DFT results

HSE06 predicts that a (010) slab of double perovskite Ca2AlNbO6 (10.8 Å thin film) has a theoretical band gap of 4.45 eV. HSE06 predicts that a (11-20) slab of rhombohedral Sr2AsCl (space group #166) (11.1 Å thin film) has a theoretical band gap of 1.33 eV.